Computed values

Formula & Space group & Case & Method & Remark & Result \\
\hline
orthorhombic zirconium molybdenum rhenium sulfide (ZrMo2ReS8) & Pmm2, orthorhombic & substitutional Fe impurity at the Mo site (site 2 of 2), 1-in-4 replacement & vdW-DF-cx & doubtful: it includes the strain energy of another functional's geometry & substitution energy 1.27 eV \\
BaSbGaS4 & P21/m & neutral S vacancy (site 2 of 3), 28-atom cell & GGA-PBEsol & - & mean radial shift ⟨Δr⟩ of the defect's first neighbours (negative if inward) -0.249 Å; displacement d_max of the most displaced host atom 0.424 Å \\
cubic Zr-V-Mn compound ZrVMn4 & F-43m, cubic & neutral vanadium vacancy, 24-atom cell, μi = μi(pure element) & GGA-PBEsol & - & formation energy 3.19 eV \\
hexagonal Mo-Pt compound MoPt3 & P6_3/mmc, hexagonal & - & r2SCAN+rVV10 & - & average volume per atom 15.1 Å³ per atom \\
orthorhombic Sc-Ru-Co compound Sc3Ru2Co & Cmmm, orthorhombic & - & SevenNet-0 (machine-learned potential) & - & lowest zone-centre optic mode frequency (negative when imaginary) 56.52 1/cm \\
trigonal indium iron selenide (In7FeSe8) & P3m1, trigonal & two solute atoms near each other & PET-OMat-S+D3(BJ) (machine-learned potential) & - & pair interaction energy E_int (negative values indicate attraction) 0.110 eV \\
orthorhombic rhodium antimonide (RhSb) & Pnma, orthorhombic & - & GGA-PBEsol & - & density of states N(E) averaged over approximately EF ± 0.2 eV 0.397 states/eV per atom \\
monoclinic CuGe2P3 (010) surface & Cc, monoclinic & 11.3 Å thin film & HSE & - & ionisation energy 5.04 eV \\